Calculated properties

With MACE-MPA-0 (machine-learned potential), we obtain for ScSbO4 (P2_1/c, No. 14) a shear modulus (Hill average) of 90.07 GPa, a Young's modulus (Hill average) of 229.1 GPa, a Poisson's ratio (Hill average) of 0.272, a longitudinal speed of sound in a polycrystal of 7.421 km/s, a transverse speed of sound in a polycrystal of 4.153 km/s and an elastic Debye temperature of 597.4 K. Calculations on Li2Hg2PSb (R3m) with DFT (r2SCAN) yield an elastic constant C33 of 92.12 GPa, an elastic constant C44 of 24.19 GPa, a Poisson's ratio (Hill average) of 0.285, a longitudinal speed of sound in a polycrystal of 3.331 km/s, a transverse speed of sound in a polycrystal of 1.827 km/s and an elastic Debye temperature of 216.4 K. With SCAN+rVV10, we obtain for the barium gallium oxide Ba3GaO5 (I4/mcm, No. 140) a density of states within about 0.4 eV of the Fermi level of 1.036 states/eV per atom. With DFT (PBEsol), we obtain for Ca2Nb2O7 (calcium pyroniobate) (C2/m, No. 12) a shear modulus (Hill average) of 29.80 GPa, a Young's modulus (Hill average) of 80.64 GPa, a Poisson's ratio (Hill average) of 0.353, a longitudinal speed of sound in a polycrystal of 6.031 km/s and a transverse speed of sound in a polycrystal of 2.873 km/s.